First-principles data

formula, space group, case, theory, remark, result
Zr5AgIn4(110) surface, P4/mmm, 8.8 Å film, optB88-vdW, -, workfunction 3.68 eV
In2GaAsSb2(100) surface, I-4m2, 8.8 Å film, r2SCAN+D3(BJ), -, conduction band minimum below the vacuum level 3.94 eV
Cu2ZnGeTe2Se2, Fmm2, -, PET-MAD-S 1.6 (machine-learned potential), -, atomic volume 24.5 Å3/atom
SrMg2Pt(11-20) surface, R3m, 11.5 Å film, vdW-DF3-opt1, doubtful: it includes the strain energy of another functional's geometry, surface formation energy 0.79 J/m^2
Ga2AlN3, Pm, "Vac_N^{0} defect (site 3 of 6), 24-atom cell, from the pure elements", DFT-LDA, doubtful: it includes the strain energy of another functional's geometry, formation energy E_f 4.11 eV
FeRuAl6, Pmn21, -, HSE, -, mass density 4.115 g/cc; mean nearest-neighbor separation 2.377 Å; lattice parameter along the a axis 6.412 Å; lattice parameter b 6.334 Å; cell length c 6.335 Å; average bond length from Fe to its 9 closest atoms 2.450 Å
GaAl2PSb2, Cm, "Vac_Sb^{0} defect, 30-atom cell, from the pure elements", DFT-LDA, doubtful: it includes the strain energy of another functional's geometry, formation energy E_f 3.21 eV
CoRuCu10, Cm, -, HSE12, -, average DOS within approximately ±0.4 eV of the Fermi level 0.295 states/eV per atom; spin polarization near the Fermi level -19.01 %; max. atomic spin moment m_s 2.100 Bohr magnetons